Calculated properties

r²SCAN+rVV10 run on freestanding (001)-oriented tetragonal Hf0.5Zr0.5O2 (P42/nmc) thin film with a thickness of 4 cation layers, indexed with a = 3.6 Å, b = 3.6 Å, c = 5.2 Å, alternating Hf/Zr layers, coverage of 2 H2O per 26 Å² surface cell on each side (remark: not checked against measurements; it may have no barrier to the lower form; sensitive to the arrangement of H; only metastable) finished: mean bond length of O bound to 4 cations (at the face with the higher vacuum level) = 2.21 Å, mean Bader charge of O bound to 4 cations (at the face with the higher vacuum level) = -1.33 e, mean bond length of OH bound to 2 cations (at the face with the higher vacuum level) = 2.20 Å, mean Bader charge of OH bound to 2 cations (at the face with the higher vacuum level) = -0.68 e
r²SCAN+rVV10 run on Pca2_1 HfO2 (100) slab in vacuum (6 cation layers), polarization along c, NH3 adsorbed on both sides, 1 per side per 25 Å² surface cell (remark: not checked against measurements; sensitive to the arrangement of H) finished: mean bond length of O bound to 4 cations (at the face with the lower vacuum level) = 2.21 Å, mean Bader charge of O bound to 4 cations (at the face with the lower vacuum level) = -1.33 e
r²SCAN+rVV10 run on Pca2_1 ZrO2 (010) slab in vacuum (6 cation layers), polarization along c, NH3 adsorbed on both sides, 2 per side per 27 Å² surface cell (remark: not checked against measurements) finished: mean bond length of O bound to 4 cations (at the surface) = 2.20 Å, mean Bader charge of O bound to 4 cations (at the surface) = -1.35 e, mean bond length of OH bound to 2 cations (at the surface) = 2.18 Å, mean Bader charge of OH bound to 2 cations (at the surface) = -0.73 e